First-principles data

Formula & Symmetry & System & Functional & Remark & Result \\
\hline
EuAu2Ge2 & No. 139 & (100) surface plane, film 4.4 angstroms in thickness & PBEsol & - & surface energy per unit area 0.9 J m⁻² \\
ScHfPt6 & No. 123 & neutral platinum monovacancy (next to 2 Hf, 8 Pt and 2 Sc), 32-atom supercell, elemental reference states & MACE-MPA-0 (machine-learned potential) & - & ΔEf 2.1 eV \\
NaPt3O4 & Pm-3n & - & r2SCAN & - & electronic density of states near the Fermi level (within about 0.4 eV) 0.178 states/eV per atom \\
CaPtGe & P213 & - & PBEsol & - & electronic density of states near the Fermi level (within about 0.4 eV) 0.326 states/eV per atom \\
AlB2 & P6/mmm & Mo substituting for Al, 1 in 24 & r2SCAN & - & a-axis length 2.992 angstrom; length of lattice vector c 3.268 angstrom; average distance from the dopant site to its 12 nearest neighbors 2.412 angstrom; change in cell volume per atom -0.086 % \\
Nb3Ni2 & I4/mmm & - & AM05 & - & electronic density of states near the Fermi level (within about 0.2 eV) 0.957 states/eV per atom \\
MgHgBeS3 & No. 156 & (11-20) surface plane, film 5.8 angstroms in thickness & HSE06@PBE & - & electron affinity χ 3.4 eV \\
GdTaO4 (gadolinium tantalate) & No. 13 & bismuth on the tantalum site, 1 out of 4 & SevenNet-l3i5+D3(BJ) (machine-learned potential) & - & energy of substitution 7.5 eV \\
YCo2Si2 & I4/mmm & (100) surface, 5.7 Å film & HSE06 & doubtful: it includes the strain energy of another functional's geometry & surface energy per unit area 2.5 J m⁻² \\
InGaAs2 & No. 146 & neutral indium monovacancy (site 2 of 2), 32-atom supercell, elemental reference states & r2SCAN+rVV10 & - & ΔEf 2.4 eV \\
ZrBrCl & R3m & sheet, 3 layers & r2SCAN+D3(BJ) & doubtful & valence band maximum below the vacuum level 4.2 eV \\
Au7Ag5 & No. 12 & (010) surface plane, film 4.3 angstroms in thickness & r2SCAN & - & nearest-neighbor distance averaged over all atoms 2.831 angstrom; slab thickness between the outermost nuclei 2.862 angstrom; shortest interatomic distance d_min 2.814 angstrom \\